First-principles data

YPt2Ga intermetallic (P6_3/mmc) / SevenNet-l3i5 (machine-learned potential) / formation enthalpy -1.1 eV per atom
ordered Ni5AsTe1.5Se0.5 (Amm2) / SevenNet-l3i5 (machine-learned potential) (remark: doubtful: it includes the strain energy of another functional's geometry) / formation enthalpy -0.2 eV per atom